First-principles data

r2SCAN+rVV10//rev-vdW-DF2 predicts that the Ir(211) surface reaction Ir(cyclo[C(CH<sub>2</sub>)CHCHCHCH])* → Ir* + cyclo[C(CH<sub>2</sub>)CHCHCHCH]* in the presence of 3.7 O per nm² (surface cell area 1.09 nm²) (remark: this method puts whole depositions too far uphill) has a reaction energy (each species adsorbed separately) of 0.35 eV.
r2SCAN on HSE06 geometries predicts that a substitutional N impurity next to a substitutional B impurity (NC–BC) in carbon (C) (No. 227) (charge -1, spin 1/2, about Cs symmetry, nucleus: C with 4 C at 1.53 to 1.54 Å, 3.74 Å from the atom with the most spin, mean of 2 alike) (remark: in a test radical the isotropic part was over 25% off the all-electron value) has an isotropic ¹³C hyperfine coupling a of 14.5 MHz and an axial ¹³C hyperfine coupling b (A∥ = a + 2b) of 1.11 MHz.
r2SCAN+rVV10 on rev-vdW-DF2 geometries predicts that an ordered monolayer of the thiol C18H38S (R-SH → RS* + ½ H2, R = octadecyl) on clean tantalum (110) surface (surface density 5.21 molecules per nm², 2 in each cell) (remark: this kind of calculation missed its lab check; such changes were mostly too negative) has a change in work function on coating of -2.78 eV.
GGA-PBEsol gives a single Co adatom on I-covered Cu(111) (θ_I = 0.25 ML) (remark: not checked against measurements; the added element's arrangement is assumed) a hopping diffusion barrier in the easiest direction of 0.278 eV.
r2SCAN on r2SCAN+rVV10 geometries predicts that intact adsorbed SiMe3(NEt2) on bare W(110) surface (θ = 0.88 nm⁻²) has a work function with the adsorbate of 3.37 eV.
r2SCAN+rVV10//rev-vdW-DF2 gives RhCl(CO)<sub>2</sub> on Rh(211) with 11.2 preadsorbed H atoms per nm² (surface cell area 1.07 nm²) (remark: the same calculation in rev-vdW-DF2 missed its lab check on clean surfaces; an adsorbed state may be short-lived; it may split as it lands; the slab's lower magnetic state isn't used) a change in adsorption energy from the clean surface (positive if weaker) of 0.69 eV.
TASK predicts that B on Si's site near the interface of SiO2 on Si3N4 (0.8 Å into the amorphous SiO2 from interface 2, at a site bonded to 1 N + 3 O) (remark: one site in one model; one charge is only metastable; the same calculation in HSE06 missed its lab check) has a transition level above valence band of amorphous Si3N4 (+1/0) of -1.37 eV and a transition level above valence band of amorphous Si3N4 (0/-1) of -0.15 eV.
DD-PBE0 predicts that O interstitial in an amorphous In-Ga mixed oxide (In:Ga = 1:1 by moles of metal) (at a site where it rests at charge 0 as a peroxide ion, with O bonded to In at 2.17 Å, In at 2.19 Å, and O bonded to Ga at 1.96 Å, Ga at 2.20 Å, In at 2.29 Å, Fermi level at the conduction band minimum, against ½O2) (remark: a learned potential made the glass; not checked against measurements, and a related check on crystals missed; one site in one model; includes a lasting rearrangement of the glass) has a formation energy (charge -2) of -1.71 eV.
LC-ωPBE-D3(BJ)/SMD//B3LYP-D4 gives the aqueous oxidation of the Ge-Ge bond of GeH2(GeH3)-GeH3 (a cluster model of germanium) by HO2⁻ (no further explicit waters, etchant at 1 mol/L, one-step oxidation) (remark: this method missed its lab check; with so few waters the barrier may be far off; ωB97M-V's barriers for Ge and SiGe are far above those from measured etch rates) a Gibbs energy barrier at 25 °C (largest rise from the reactants or any minimum reached first) of 114.8 kJ/mol and a log10 of the Eyring rate per bond in s⁻¹ (25 °C, 1 mol/L of etchant) of -7.3.
PBEsol on rescaled r2SCAN geometries predicts that an unsupported Ø 0.74 nm nanowire with [10-10] axial orientation, made of Pd<sub>2</sub>Al<sub>3</sub> (No. 164) (20-atom Al<sub>12</sub>Pd<sub>8</sub> repeat unit) (remark: not checked against measurements; partly reconstructed from the ideal cut; a lower structure may have been missed) has an excess energy over the bulk crystal (0 K) of 0.900 eV/atom and an excess energy per nominal surface area (0 K) of 1.70 J/m².
PBE0-D3(BJ) on r2SCAN+rVV10 geometries predicts that the reaction Ga-O + H2O → Ga-OH + H-O of one molecule with one Ga-O bond in InGaZnO<sub>4</sub> (amorphous) (at a 1.84 Å scissile bond chosen as representative, where the attacked gallium has 4 O ligands and the leaving oxygen binds 2 Ga and 1 Zn at 118° and 122° to the bond) (remark: a learned potential made the glass) has a calculated gap of the cell at Γ (before the molecule comes) of 3.24 eV and a calculated gap of the cell at Γ (with the molecule beside it, before it reacts) of 3.19 eV.
PBEsol on r2SCAN geometries gives an extra Ge atom in porous organosilicate glass (SiCOH) with two methyl groups to three Si (E<sub>F</sub> at midgap) (remark: not checked against measurements; the glass is a bond-switching model; no lower charge was tried) a most stable charge state of 0.00 e.
optB86b-vdW on r2SCAN geometries predicts that Bi impurity in dititanium nitride (Ti<sub>2</sub>N) (No. 136) (chemical potentials bounded by the elemental phases or spontaneous vacancy formation, competing compounds not considered) (remark: the same calculation in r2SCAN missed its lab check; this route is in doubt) has an equilibrium activation energy of diffusion by Ti vacancies, from its most stable site (Ti-rich) of 4.00 eV and an equilibrium activation energy of diffusion by Ti vacancies, from its most stable site (N-rich) of 1.83 eV.
r2SCAN molecular dynamics gives a primary knock-on oxygen atom in hafnium dioxide (HfO<sub>2</sub>) (P2₁/c baddeleyite, a < b < c, β = 99°, CN = 3 (Hf), 192-atom box at 0 K, primary knock-on aimed ~3° off [-100], 59° from any bond direction, straight-line track 1.0 Å from the Hf atom lying 3.4 Å ahead) a farthest excursion of the struck atom (after a recoil of 11.9 eV) of 1.66 Å, a farthest excursion of the struck atom (after a recoil of 14.3 eV) of 1.78 Å, a farthest excursion of the struck atom (after a recoil of 17.2 eV) of 1.90 Å, a farthest excursion of the struck atom (after a recoil of 20.6 eV) of 2.02 Å, a farthest excursion of the struck atom (after a recoil of 24.8 eV) of 2.14 Å and a farthest excursion of the struck atom (after a recoil of 29.7 eV) of 2.33 Å.
r2SCAN + one-dimensional multiphonon theory with HSE06 coupling gives S on O's site next to Sn on Si's site in alpha-quartz SiO2 (P3221) (net spin 0 μB at charge 0 and 1 μB at charge -1) (remark: one vibration describes it poorly; near or past the s-wave limit, so it only shows fast capture; such values missed their lab check badly, and real capture can be far faster) a direct multiphonon capture cross-section at 300 K (electron capture at charge 0) of 1.7e-13 cm².
ωB97M-V/SMD//B3LYP-D4 with no outer waters gives the aqueous conversion of [WO2(C2H4O2)(OH)(H2O)]⁻ (distorted octahedral, singlet, ligand bound by 2 alcohol O) to [WO2(C2H4O2)(OH)]⁻ (trigonal bipyramidal, singlet, ligand bound by 2 alcohol O) (balanced by liquid water; ligand, in any protonation state: ethylene glycol) (remark: not checked against measurements) a standard Gibbs energy change at 25 °C of -9.9 kJ/mol.
GGA-PBEsol predicts that rock salt GaN with Be on 4.17% of the cation sites and Zr on 4.17% of the cation sites (stress-free, one quasi-random Ga44Be2Zr2N48 cell) (remark: the same calculation in r2SCAN+rVV10 missed its lab check) has an energy relative to the wurtzite phase of 770.0 meV per formula unit.
r²SCAN predicts that an added Ir atom in a-Si:H (H content 10 at.%) (E<sub>F</sub> at midgap) (remark: not checked against measurements; a learned potential made the glass; no lower charge was tried; an electronic state is unsure) has a most stable charge state of 0.00 e.
ωB97M(2) with measured sublimation enthalpies predicts that the reaction Ru(C6H6)(chd)(g) + 3/2 HCHO(g) → Ru(s) + C6H6(g) + 3 C2H2(g) + 3/2 CO(g) + 5/2 H2(g) (chd: 1,3-cyclohexadiene) (remark: the same calculation in ωB97M-V missed its lab check) has a reaction enthalpy at 298 K of 5.95 eV.
r²SCAN gives a vacancy of O next to interstitial H in ZrSiO4 (I41/amd) (charge -2, C1 symmetry, local vibrational mode: the only one, mainly a stretch of Zr-H) a share of the mode's kinetic energy (on the defect's H) of 0.99 and an angle of the motion from the c axis (for the defect's H) of 76 degrees.
rev-vdW-DF2//r2SCAN+rVV10 gives the reaction HBr(g) → HBr(surface, split or whole) on initially bare GaN(10-10), after adsorbing 9.1 HBr per nm² (0.99 nm² cell) (remark: not checked against measurements; a rebuilt layer, which a real surface needn't reach) a mean reaction energy (from zero up to this coverage) of -2.07 eV and a mean reaction energy (from 6.1 per nm² up to this coverage) of -0.76 eV.
GGA-PBEsol predicts that Ar<sub>i</sub> diffusion in cubic gallium(III) arsenide (path: the lowest for long-range travel, charge 0) (remark: the same calculation in r2SCAN missed its lab check) has a migration volume (positive if pressure raises the barrier) of 4.9 Å³, a slope of the migration barrier with tensile biaxial strain in the (001) plane (minimum over orientations) of -30 meV/%, a slope of the migration barrier with tensile biaxial strain in the (001) plane (maximum over orientations) of -20 meV/%, a slope of the migration barrier with tensile strain under uniaxial stress along [110] (minimum over orientations) of -47 meV/% and a slope of the migration barrier with tensile strain under uniaxial stress along [110] (maximum over orientations) of 28 meV/%.
HSE06-D3(BJ)//r2SCAN+rVV10 with a CCSD(T) cluster correction gives the reaction CH3(g) + H* → CH4(g) (abstraction by a radical) at a surface Ge atom on Ge(001)-(2×1)-H surface (2.56 nm² surface cell) (remark: not checked against measurements) an adsorption energy before reaction (negative if bound) of -0.16 eV, a reaction energy (from the separated reactants to the separated products) of -1.54 eV, a reaction energy (from the separated reactants to the adsorbed products, before desorption) of -1.69 eV and a desorption energy of the gaseous product of 0.15 eV.
harmonic transition-state theory on RPBE//rev-vdW-DF2 gives the reaction MoF5* → MoF4* + F* on Mo(110) precovered with 10.7 Si per nm² (1.12 nm² cell) (remark: may be too fast, as any rise to the separated fragments isn't counted) a log10 of the reaction probability per collision from the gas (300 °C) of 0.0.